{"compound": "Cu(hfac)(cod) adsorbed on Al-terminated θ-CuAl2(001) precovered with 3.8 C2H5 per nm²", "system": "1.83 nm² cell, cod: 1,5-cyclooctadiene, hfac: hexafluoroacetylacetonate", "method": "r2SCAN+rVV10//rev-vdW-DF2", "remark": "a rough estimate, and no saddle; the path's top lies elsewhere", "energy barrier for the molecule to penetrate the adlayer, relative to the gas phase [eV]": 0.05}